{"compound": "aqueous conversion of [Cu(CH4N2O)(H2O)2]⁺ (distorted T-shaped, singlet, ligand bound by 1 carbonyl O) to [Cu(CH4N2O)(H2O)3]⁺ (tetrahedral, singlet, ligand bound by 1 amide N)", "system": "balanced by liquid water; ligand, in any protonation state: urea", "method": "PBE0-D3(BJ)/SMD//B3LYP-D4 with no outer waters", "remark": "not checked against measurements", "standard Gibbs energy difference (products − reactants) at 25 °C [kJ/mol]": 17.7}
{"compound": "V(NMe2)4 adsorbed on α-cristobalite SiO2(101) with 4.9 single silanols per nm²", "system": "molecular adsorption, coverage 0.61 nm⁻²", "method": "r²SCAN+rVV10", "remark": "at best metastable, as a reacted form is lower in r2SCAN+rVV10", "distortion energy of the surface on adsorption [eV]": 0.22, "adsorbate deformation energy [eV]": 0.10, "interaction energy of the deformed adsorbate and surface [eV]": -1.29, "Ec^nl contribution to E_ads [eV]": -0.44}
{"compound": "V_O + H near the interface of a-HfO2 on a-SiO2", "system": "within non-crystalline HfO2, 0.3 Å from interface no. 1", "method": "HSE06 hybrid DFT", "remark": "one site in one model; one charge is only metastable; the passivant doesn't stay bonded at the defect; includes a wider rearrangement of the stack; this method missed its lab check", "defect level (+2/+1) above EV of a-HfO2 [eV]": -0.39}
{"compound": "Si2H6 adsorbed on Ir(111) with an Si precoverage of 7.8 nm⁻²", "system": "slab area 1.03 × 10⁻¹⁴ cm² per cell", "method": "rev-vdW-DF2", "remark": "this method missed its lab check on clean surfaces", "energy of adsorption (negative = exothermic) [eV]": -0.34}
{"compound": "first intermediate in the aqueous cleavage of the Ta-O bond of TaO(OH)2-OTaO(OH)2 (a cluster model of Ta2O5) by acetic acid", "system": "3 further explicit waters, etchant at 1 mol/L, a path on which the metal first binds the new group; at this point: with the bond whole and a new group other than water on the metal", "method": "B3LYP-D4/C-PCM", "length of the Ta–O bond to the leaving group [Å]": 2.007}
{"compound": "HfO2:Sr (Pca2₁, 3.12% cation-site substitution, 1.56% of O sites vacant for charge balance)", "system": "(001) film, 0% biaxial strain, one Hf31SrO63 SQS, lowest-barrier unconstrained switching path found, 32 f.u.", "method": "r2SCAN meta-GGA", "remark": "not checked against measurements", "polarization reversal barrier [meV per formula unit]": 36.9}
{"compound": "gas-phase DEA reaction SbH3 + e⁻ → SbH2 + H⁻", "method": "CCSD(T)//ωB97X-D3(BJ)", "remark": "not checked against measurements", "thermochemical onset at 0 K [eV]": 2.05}
{"compound": "hydrogenated amorphous silicon carbonitride (SiCN:H) with 39% H (modelled as Si36N22C28H54)", "system": "reaction Si-C + H2S → Si-SH + H-C of one molecule with one Si-C bond, at one 1.85 Å bond picked as typical, with the attacked Si bonded to 1 H, 1 N and 2 C, and the leaving C to 1 H and 3 Si at angles of 106°, 110° and 116° to the bond", "method": "rev-vdW-DF2 on r²SCAN+rVV10 geometries", "remark": "the same calculation in r2SCAN+rVV10 missed its lab check on reaction energies; the glass is a bond-switching model", "net reaction energy E_rxn (reference: molecule in vacuum and empty glass matrix, negative values favorable) [eV]": 1.23}
{"compound": "F-43m GaAs containing 3.4×10²⁰ cm⁻³ of C_Ga defects (1.56% of Ga sites)", "system": "non-SOC calculation, ordered array of neutral impurities, host at its undoped r2SCAN lattice constants", "method": "r2SCAN meta-GGA", "remark": "not checked against measurements", "computed energy gap of the pure host crystal [eV]": 0.925}
{"compound": "AlN in the flat-layer P6_3/mmc-type hexagonal structure (planarity imposed), with Be on 16.7% and Hf on 16.7% of cation sites", "system": "fully relaxed, single Al32Be8Hf8N48 SQS", "method": "r2SCAN meta-GGA", "remark": "not checked against measurements", "energy relative to the wurtzite phase [meV per formula unit]": 169.6}
{"compound": "amorphous InGaZnO4 with a low mass density of 5.24 g cm⁻³", "system": "O atom (neighbours Ga at 1.85 Å (which has 4 O), In at 2.16 Å (6 O), In at 2.24 Å (6 O), Zn at 2.30 Å (4 O); 2.74 Å from the defect) at interstitial H (charge 0; as H on metal; nearest metals Zn at 1.8 Å, In at 2.7 Å, In at 3.0 Å, Zn at 3.4 Å and Zn at 3.5 Å)", "method": "LAK on r²SCAN geometries", "remark": "a learned potential made the glass; this form is never the stable one in HSE06", "atomic s spin population ρs in the PAW sphere [electrons]": 0.003, "p spin population ρp inside the atom's PAW sphere [electrons]": 0.060}
{"compound": "bcc W(110) / D513 Ni2Al3(11-20) junction", "system": "listed bottom to top, common cell with 9:2 surface unit cells, peak strain 1.6%, successive crystals' close-packed directions rotated 12°", "method": "r2SCAN meta-GGA", "remark": "an idealized interface", "areal Bader charge density of the bottom W [e/nm²]": -2.8, "net Bader charge per unit area of the upper Ni2Al3 [e/nm²]": 2.8}
{"compound": "H-terminated Si(001)-(2×1) under −3.0% in-plane strain", "system": "reaction H* + H* → H2(g) (recombinative desorption) at the two atoms of one dimer (Si-H and Si-H), slab model with a 2.22 nm² lateral cell", "method": "HSE06-D3(BJ)//r²SCAN+rVV10", "remark": "not checked against measurements", "reaction energy to the separated products [eV]": 2.19, "reaction energy to the adsorbed products, before desorption [eV]": 2.10, "ΔE_des of the gaseous product [eV]": 0.09}
{"compound": "V + Se system (two neutral atoms in free space)", "system": "spin treatment: unrestricted, state: lowest found", "method": "scalar-relativistic r²SCAN", "number of spin-up minus spin-down electrons with the atoms 2 Å apart": 3}
{"compound": "hydroxylated α-Al2O3(0001) with a bridging OH density of 15.3 nm⁻²", "system": "band of the umbrella of CH3 bonded to Si (2 modes per cell) at the reacting site after the step O-H* + SiMe2(NMe2)2 → O-SiMe2(NMe2)* + HNMe2, computational cell 1.4 nm² in area", "method": "DFT (PBEsol)", "remark": "not checked against measurements; the product may have lower forms; rough, from few k-points", "IIR per cell (in-plane, x + y) [km/mol]": 41}
{"compound": "Ta4N3", "space_group": "I4/mmm, #139", "system": "substitutional Cu on the N site, chemically ordered alloy, energetically preferred inequivalent site", "method": "r2SCAN meta-GGA", "remark": "not checked against measurements", "solution energy of Cu relative to bulk Cu and N2 [eV]": 5.63}
{"compound": "polar o-ZrO2 co-doped on the cation sublattice with Lu (6.25%) and Nb (6.25%)", "system": "zero stress, single Zr28Lu2Nb2O64 SQS cell, homogeneous polarization switching with polar and spacer layers interchanged", "method": "r²SCAN+rVV10", "remark": "not checked against measurements", "energy of the polarization-reversed state with respect to the starting state, for a fixed dopant arrangement [meV per formula unit]": -1.0, "spontaneous polarization Ps (half the switched charge along c) [μC/cm²]": 53.7}
{"compound": "AlMe3 adsorbed on amorphous HfO2 with 6.7 OH per nm²", "system": "coverage 0.84 per nm², intact", "method": "r²SCAN+rVV10", "remark": "not checked against measurements; one small patch, and a learned potential made the glass; a bond of the surface opens", "adsorption energy relative to half a TMA dimer in the gas phase [eV]": -1.16}
{"compound": "Ge-Ge bond cleavage by HF in the germanium cluster model Ge(GeH3)2(OH)-GeH3 in water", "system": "3 additional explicit water molecules, 1 M etchant, direct pathway without adduct formation", "method": "ωB97M-V/C-PCM//B3LYP-D4", "remark": "this method missed its lab check; in ωB97M-V/SMD it lies below a neighboring minimum, so is no barrier from that side", "relative Gibbs energy of TS2 (hydrogen transfer, 25 °C, separated reactants as zero) [kJ/mol]": 134.1}
{"compound": "the reaction CH2CH* → CH2C* + H* on Si-terminated tetragonal MoSi2(112)", "method": "optB88-vdW//rev-vdW-DF2", "remark": "not checked against measurements; the surface itself rearranges", "reaction energy with each species adsorbed separately [eV]": -0.18}
{"compound": "single Cr atom on free-standing graphene with a six-atom vacancy (one ring removed) whose 6 edge atoms are each terminated by one F", "method": "HSE06+rVV10 on r²SCAN+rVV10 geometries", "remark": "the same calculation in r2SCAN+rVV10 missed its lab check; a lower state that displaces an atom of the sheet isn't counted", "E_sheet + E_free atom − E_sheet+atom at the most stable site [eV]": 0.32, "energy at the global minimum site vs. adatom on the pristine sheet [eV]": -0.07}
{"compound": "Ca4Ti3O10 in the Ruddlesden-Popper structure", "system": "fully relaxed", "method": "HSE06 on r²SCAN+rVV10 geometries", "remark": "not checked against measurements; the Ruddlesden-Popper cell can't hold tilts that may lower it", "energy relative to 3 perovskite CaTiO3 + 1 rock-salt CaO [meV per formula unit]": 68.4}
{"compound": "gas-phase reaction MoO2I2 + H2 → MoO2HI + HI", "method": "PBE0-D3(BJ)", "remark": "not checked against measurements", "reaction enthalpy at 298 K [kJ/mol]": 129.0, "reaction entropy at 298 K and 1 bar [J/(mol K)]": 36}
{"compound": "reaction Mo((CH3)3CN)2(N(CH3)2)2(g) + 9 H2(g) → Mo(s) + 2 N2(g) + 12 CH4(g)", "method": "RPBE//rev-vdW-DF2", "remark": "this method missed its lab check, putting depositions too far uphill", "electronic energy of reaction [eV]": -9.77, "Gibbs reaction energy at 200 °C, all gases at 1 bar each [eV]": -12.28, "Gibbs reaction energy at 300 °C, all gases at 1 bar each [eV]": -12.96, "Gibbs reaction energy at 400 °C, all gases at 1 bar each [eV]": -13.59}